First-principles data

When AgScP<sub>2</sub>O<sub>7</sub> in C2, monoclinic (at 600 K) is calculated with r²SCAN, the heat-carrier mean free path (median) is 1.5 nm, the median heat-carrier speed is 2.5 km/s and the median phonon scattering time for heat-carrying modes is 0.59 ps. When MgInGaO4 in R3m is calculated with r²SCAN (remark: signs depend on the cell's orientation), the clamped-ion electro-optic coefficient r<sub>33</sub> is -0.34 pm/V, the clamped-ion electro-optic coefficient r<sub>51</sub> is 0.36 pm/V, the clamped-ion electro-optic coefficient r<sub>22</sub> is 0.08 pm/V and the clamped-ion electro-optic coefficient r<sub>13</sub> is 0.34 pm/V.